Simulation summary

The etch step (*Ge)3Ge(OCH3) + HF(g) → (*Ge)2GeF(OCH3) + *GeH (HF breaking the Ge-Ge back bond) on Ge(111):H with one H per top Ge (1.25 nm² surface cell) was studied in r2SCAN+rVV10, where its length of the new Ge-F bond in the product equals 1.77 Å and its length of the new Ge-H bond in the product equals 1.54 Å.